DFT results

trigonal TlInTe in P-3m1, wavelength: 633, thickness: 10 by r²SCAN+rVV10 => chroma C* 5, share of sunlight that a flat surface absorbs 47 %, share of daylight that a film 10 nm thick passes 12 %, width of the hyperbolic range of photon energy 0.00 eV
YCuGe2 in Cmcm, wavelength: 633, thickness: 10 by r2SCAN meta-GGA => chroma C* 5, share of sunlight that a flat surface absorbs 38 %, share of daylight that a film 10 nm thick passes 22 %, width of the hyperbolic range of photon energy 0.00 eV
tetragonal Cu3Al in I4/mmm, wavelength: 2480, thickness: 10 by r2SCAN meta-GGA => chroma C* 30, share of sunlight that a flat surface absorbs 22 %, transmittance of daylight through a film 10 nm thick 54 %, width of the hyperbolic range of photon energy 0.00 eV, contrast of the reflectance between polarisations at 2480 nm 1 points
rhombohedral Pd3Si in R-3c, wavelength: 633, thickness: 10 by DFT (PBEsol) => chroma C* 3, share of sunlight that a flat surface absorbs 39 %, transmittance of daylight through a film 10 nm thick 21 %, width of the hyperbolic range of photon energy 0.00 eV, contrast of the reflectance between polarisations at 633 nm 1 points, mean absorption of a small sphere in water from 400 to 700 nm 16.1 μm² per μm³
trigonal Zr3Ru2Pd in P-3m1, wavelength: 633, thickness: 10 by DFT (PBE) => chroma C* 4, share of sunlight that a flat surface absorbs 40 %, transmittance of daylight through a film 10 nm thick 26 %, width of the hyperbolic range of photon energy 0.00 eV, contrast of the reflectance between polarisations at 633 nm 2 points, mean absorption of a small sphere in water from 400 to 700 nm 12.5 μm² per μm³
hexagonal Y2HgZn3 in P6/mmm, wavelength: 633, thickness: 10 by r²SCAN+rVV10 => chroma C* 18, share of sunlight that a flat surface absorbs 40 %, transmittance of daylight through a film 10 nm thick 42 %, width of the hyperbolic range of photon energy 0.00 eV, contrast of the reflectance between polarisations at 633 nm 6 points
tetragonal Ca2HgAl2 in I4/mmm, wavelength: 532, thickness: 10 by DFT (PBEsol) => chroma C* 10, share of sunlight that a flat surface absorbs 21 %, transmittance of daylight through a film 10 nm thick 54 %, width of the hyperbolic range of photon energy 0.00 eV, contrast of the reflectance between polarisations at 532 nm 50 points
tetragonal AuGa5 in I4/mcm, wavelength: 633, thickness: 10 by DFT (PBEsol) => chroma C* 1, share of sunlight that a flat surface absorbs 20 %, transmittance of daylight through a film 10 nm thick 10 %, width of the hyperbolic range of photon energy 0.00 eV, contrast of the reflectance between polarisations at 633 nm 12 points, mean absorption of a small sphere in water from 400 to 700 nm 6.0 μm² per μm³